Simulation summary

Within r2SCAN with a full core hole, an O atom (of a hydroxyl; neighbours Zn at 2.12 Å (which has 4 O), In at 2.13 Å (5 O), In at 2.25 Å (6 O); H at 1.023 Å; 1.02 Å from the defect) at interstitial H (charge +1; as a hydroxyl; nearest metals In at 2.6 Å, In at 2.7 Å, In at 2.7 Å, Zn at 2.8 Å and In at 2.9 Å) in amorphous indium zinc oxide with an atomic In:Zn ratio of 2:1 (remark: such values missed their lab check; a learned potential made the glass; includes a lasting rearrangement of the glass) is found to have an oxygen K-edge absorption threshold shift ΔE relative to the same atom in the absence of the defect of 1.37 eV and a centre-of-gravity shift of the O K-edge absorption spectrum with respect to the same atom in the defect-free cell of 1.14 eV. An O atom (neighbours Ga at 1.86 Å (which has 5 O), Ga at 1.86 Å (3 O), Ga at 2.16 Å (5 O); 3.13 Å from the defect) at an O vacancy (charge 0; the missing O was bonded to 1 In and 2 Ga; nearest metals Ga at 1.4 Å, Ga at 1.5 Å, In at 2.3 Å, In at 3.3 Å and In at 3.7 Å) in a-InGaZnO4 (cooling rate 270 K/ps) was studied in r2SCAN with a full core hole (remark: such values missed their lab check; a learned potential made the glass; includes a lasting rearrangement of the glass), where its oxygen K-edge absorption threshold shift ΔE relative to the same atom in the absence of the defect equals 0.01 eV and its centre-of-gravity shift of the O K-edge absorption spectrum with respect to the same atom in the defect-free cell equals 0.06 eV. Within r2SCAN with a full core hole, an O atom (neighbours Ga at 1.80 Å (which has 4 O), Ga at 2.03 Å (3 O), In at 2.11 Å (5 O); 3.17 Å from the defect) at an O vacancy (charge 0; the missing O was bonded to 1 In and 3 Ga; nearest metals Ga at 1.5 Å, Ga at 2.0 Å, Ga at 2.4 Å, In at 2.5 Å and Ga at 3.2 Å) in a-InGaZnO (In:Ga:Zn = 1:4:1) (remark: such values missed their lab check; a learned potential made the glass) is found to have an oxygen K-edge absorption threshold shift ΔE relative to the same atom in the absence of the defect of -0.85 eV and a centre-of-gravity shift of the O K-edge absorption spectrum with respect to the same atom in the defect-free cell of 0.01 eV.